First-principles data

TM predicts that CsIBr6 (P-1, #2) (relaxed from P1) has a total energy with respect to the P-1 structure of 0.00 meV/atom.